Computed values

Compound & Symmetry & System & Method & Wire-grid extinction ratio at 193 nm [dB] & Wire-grid transmittance at 193 nm [%] \\
\hline
Ge3OF4 & P213 & - & Meep, on r²SCAN+rVV10 with the gap of HSE06 & 33.5 & 29 \\
Pb$_3$As$_2$ & R$\bar{3}$m, #166 & - & Meep, on r²SCAN & 6.7 & 23 \\
Mg$_2$Hg$_2$Te$_3$I$_2$ & I$\bar{4}$m2, #119 & gap: HSE06, wavelength: 193, period: 100, width: 30, height: 150 & Meep, on r²SCAN with the gap of HSE06 & 30.5 & 27 \\
SrHoNiH$_5$ & P2$_1$/c, #14 & - & Meep, on r²SCAN with the gap of HSE06 & 33.1 & 30 \\
ZnIn$_2$SnN$_4$ & I$\bar{4}$, #82 & - & Meep, on r²SCAN+rVV10 with the gap of HSE06 & 35.4 & 25 \\
Ag2CuTaSe4 & P-42m & - & Meep, on r²SCAN+rVV10 with the gap of HSE06 & 32.6 & 29 \\
RbGaS2 & C2/c & - & Meep, on r²SCAN with the gap of HSE06 & 36.7 & 23 \\
NdDyNi$_3$P$_3$O & P4/nmm, #129 & gap: HSE06, wavelength: 193, period: 100, width: 30, height: 150 & Meep, on r²SCAN & 36.1 & 26 \\
LiMg5Sn5VN12 & Pc & - & Meep, on r²SCAN with the gap of HSE06 & 39.2 & 26 \\
LiAgIn$_2$S$_4$ & I$\bar{4}$, #82 & - & Meep, on r²SCAN+rVV10 with the gap of HSE06 & 37.1 & 23 \\
TiTaVO$_6$ & P4$_2$nm, #102 & - & Meep, on r²SCAN+U with the gap of HSE06 & 38.2 & 26 \\
CdZnTeBr$_2$ & Imm2, #44 & - & Meep, on r²SCAN with the gap of HSE06 & 38.6 & 26 \\
Ga4Ti4Ta3NbO24 & No. 6 & - & Meep, on r²SCAN with the gap of HSE06 & 41.0 & 27 \\
BaOs$_2$Si$_2$ & Fddd, #70 & gap: HSE06, wavelength: 193, period: 100, width: 30, height: 150 & Meep, on r²SCAN & 26.5 & 28 \\
Ba3RuH6O & P4/mbm & - & Meep, on r²SCAN with the gap of HSE06 & 40.2 & 26 \\
MnTi$_2$O$_5$ & Cmcm, #63 & - & Meep, on r²SCAN+U with the gap of HSE06 & 47.1 & 28 \\
BaMg$_3$GeN$_4$ & Cm, #8 & - & Meep, on r²SCAN with the gap of HSE06 & 40.3 & 26 \\
LiScAu6 & Fm-3m & - & Meep, on r²SCAN & 12.4 & 24 \\
Ba$_2$Fe$_4$OS$_5$ & Pmc2$_1$, #26 & gap: HSE06, wavelength: 193, period: 100, width: 30, height: 150 & Meep, on r²SCAN with the gap of HSE06 & 47.7 & 27 \\
BiInS2 & P63/mmc & - & Meep, on r²SCAN+rVV10 & 24.4 & 28 \\
CaMg8Ag4 & I4/mmm & - & Meep, on r²SCAN & -0.9 & 16 \\
MgHfTe$_2$IBr & P3m1, #156 & gap: own, wavelength: 193, period: 100, width: 30, height: 150 & Meep, on r²SCAN+D4 & 39.2 & 26 \\
SrBi$_2$O$_4$ & C2/m, #12 & gap: HSE06, wavelength: 193, period: 100, width: 30, height: 120 & Meep, on r²SCAN with the gap of HSE06 & 37.8 & 36 \\
Li2PdO2 & Immm & gap: HSE06, wavelength: 193, period: 100, width: 30, height: 150 & Meep, on PBEsol with the gap of HSE06 & 31.9 & 24 \\